Calculated properties

a collision-limit estimate on CCSD(T)//PBE0-D3(BJ) run on gas-phase reaction NbF4 → NbF3 + F (remark: not checked against measurements; a ground state's spin is unsure) finished: upper-limit estimate of log10(k_∞ / s⁻¹) at T = 200 °C = -43.1, upper-limit estimate of log10(k_∞ / s⁻¹) at T = 300 °C = -32.6, upper-limit estimate of log10(k_∞ / s⁻¹) at T = 400 °C = -25.2
LAK on r2SCAN geometries run on amorphous InGaZnO4 of low density (5.53 g/cm³), H atom (neighbours Ga at 1.61 Å (which has 3 O), In at 1.96 Å (4 O); nearest O at 2.59 and 2.63 Å) at an O vacancy holding one H (charge 0; as H on metal; the missing O was bonded to 1 In and 2 Ga; nearest metals Ga at 1.6 Å, In at 2.1 Å, Ga at 2.4 Å, In at 3.5 Å and Zn at 3.5 Å) (remark: not checked against measurements; a learned potential made the glass; this form is never the stable one in HSE06) finished: A_iso(¹H) = 4.4 MHz, weakest principal hyperfine coupling to the hydrogen-1 nucleus = 3.0 MHz, ¹H hyperfine coupling tensor principal component (intermediate in magnitude) = 3.8 MHz, largest-magnitude principal value of the ¹H hyperfine tensor = 6.3 MHz
PBEsol at r2SCAN's lattice run on monoclinic HfO₂ [P2₁/c], (V(O) + Hᵢ) complex, charge -2, at a 4-fold site of O, C1 symmetry, local vibrational mode: the highest of 3 finished: wave number within the harmonic approximation = 1445 cm⁻¹
B2GP-PLYP-D3(BJ)//ωB97X-D3(BJ) run on dissociative attachment process e + CoO(OH) → O + Co(OH)⁻ in the gas phase (remark: not checked against measurements) finished: thermodynamic threshold (T = 0 K) = 3.52 eV
scalar-relativistic r2SCAN run on isolated system of one neutral helium atom and one neutral iridium atom, lowest electronic state found, spin-unrestricted finished: number of unpaired electrons (n_α − n_β) at r = 0.8 Å = 1, number of unpaired electrons (n_α − n_β) at r = 0.9 Å = 1, number of unpaired electrons (n_α − n_β) at r = 1 Å = 1, number of unpaired electrons (n_α − n_β) at r = 1.1 Å = 1, number of unpaired electrons (n_α − n_β) at r = 1.2 Å = 1, number of unpaired electrons (n_α − n_β) at r = 1.3 Å = 1
HSE06 on r2SCAN+rVV10 geometries run on antipolar Pbca-Hf₀.₅Zr₀.₅O₂ with 3.12% of the host cations replaced by yttrium and 3.12% by tantalum, stress-free, one quasi-random Hf15Zr15YTaO64 cell (remark: not checked against measurements) finished: E − E_Pca2_1 = -10.4 meV per formula unit
RPBE//r2SCAN+rVV10 run on amorphous SiO₂ (4.1 OH/nm²), etch step (*O)SiF3 + HF(g) + HF(g) → *OH + HF(g) + SiF4(g) (HF breaking the last Si-O back bond, with a second HF as the proton's relay; once the site has reacted with 1 HF), at a site where one Si atom starts bonded to F at 1.56, F at 1.57, F at 1.57, O at 1.59 Å, 1.45 nm² cell (remark: r2SCAN+rVV10 missed its lab check on barriers; one patch of a glass that a learned potential made; one site of one small amorphous model; the surface is metastable, as it has a lower form) finished: energy barrier from the adsorbed state = 1.60 eV, TS energy relative to separated reactants = 0.81 eV, transition-state energy relative to the adsorbed products = 1.33 eV
B3LYP-D4/C-PCM run on second transition state in the aqueous cleavage of the Hf-O bond of Hf(OH)3-OHf(OH)3 (a cluster model of HfO2) by oxalic acid, 3 further explicit waters, etchant at 1 mol/L, a path on which the metal first binds the new group; at this point: Hf-O forms finished: distance between the central Hf and the leaving O = 2.169 Å, magnitude of the unstable-mode frequency = 91 cm⁻¹, length of the forming Hf–O bond = 2.994 Å, entering group–reaction centre–leaving group angle = 59 deg
rev-vdW-DF2 run on cyclo[C(CCH)CCHCHCH]* → cyclo[C(CC)CCHCHCH]* + H* on Al/Co-terminated CoAl(110) (remark: not checked against measurements) finished: reaction energy at infinite separation of the adsorbed species = 0.17 eV
rev-vdW-DF2//r2SCAN+rVV10 run on hydroxylated rutile-phase SnO₂(110) bearing 4.7 terminal and 4.7 bridging OH groups per nm², reaction O-H* + In(NMe2)3 → O-In(NMe2)2* + HNMe2 (first ligand exchange), 1.29 nm² cell (remark: not checked against measurements; sensitive to the slab's thickness) finished: E_rxn (separated products vs. separated reactants) = -1.15 eV, reaction energy from separated reactants to adsorbed products, before desorption = -2.36 eV, desorption energy of the gas-phase product = 1.21 eV
r2SCAN+rVV10 run on MgO(100) at zero adsorbate coverage, top Mg atom (originally bonded to 5 O) carrying 1 hfac (the surface has 1 H on its O atoms), 1.41 nm² cell finished: Bader atomic charge of Mg = 1.75 e, net Bader charge of all ligands = -1.05 e, outward displacement of the Mg atom = 0.11 Å, minimum Mg-surface bond length = 2.02 Å, CN of Mg to the surface (remaining bonds, excluding ligands) = 5
B2GP-PLYP-D3(BJ)//ωB97X-D3(BJ) run on the gas-phase dissociative electron attachment e⁻ + Si(OH)(OtBu) → Si(OH)⁻ + OtBu (remark: not checked against measurements) finished: thermodynamic threshold (T = 0 K) = 4.55 eV
r2SCAN-D4//ωB97X-D3(BJ) run on the gas-phase dissociative electron attachment e⁻ + ReI5 → ReI4 + I⁻ (remark: not checked against measurements) finished: thermodynamic threshold (T = 0 K) = -1.46 eV
HSE06+rVV10 on r2SCAN+rVV10 geometries run on single Co atom on freestanding 1H-MoSe₂ monolayer with an Se divacancy formed by removing the top and bottom Se atoms of one column, where it lands, in a periodic sheet of 79 atoms finished: HOMO energy relative to the vacuum level on the atom's side = -5.20 eV, E_LUMO vs. vacuum level on the side with the atom = -4.02 eV
DFT-r2SCAN run on amorphous indium-zinc oxide (1:3 In:Zn), In atom (bonded to 6 O; 3.51 Å from the defect) at interstitial H (charge -1; as H on metal; nearest metals In at 2.0 Å, In at 2.1 Å, Zn at 2.4 Å, Zn at 2.6 Å and Zn at 2.7 Å) (remark: such values missed their lab check, which had only other elements; a learned potential made the glass; usually not the lowest form at this charge) finished: nuclear quadrupole interaction constant C_Q(¹¹⁵In) = 154 MHz, asymmetry parameter of the nuclear quadrupole interaction = 0.84
HSE06 on r2SCAN geometries run on amorphous In-Ga-Zn oxide (In:Ga:Zn = 1:3:2), O atom (bonded to 1 In and 2 Ga at 1.91 to 2.09 Å), defect-free, quenched sample 3 (remark: such values missed their lab check; a learned potential made the glass) finished: nuclear quadrupole coupling constant C_Q of ¹⁷O = 5.25 MHz